compound	space group	system	method	E_strain [meV/atom]	mean in-plane normal stress in the tension-positive convention [GPa]
TaNbCN	P6₃mc	+0.8% biaxial strain in the (0001) plane	PET-OMat-S (machine-learned potential)	2.259	3.966